crystal, theory, Zr-N distance (new bond in the first product) [Å], Zr-N Mayer bond order (new bond in the first product), Hirshfeld charge on the Zr in the first product [e], H-Cl distance (new bond in the second product) [Å], H-Cl Mayer bond order (new bond in the second product)
gas-phase ligand exchange via proton transfer ZrCl4 + (CH3)2NNH2 → Zr(CH3N(CH3)NH)Cl3 + HCl, ωB97X-D3(BJ), 1.99, 1.28, 0.60, 1.28, 0.99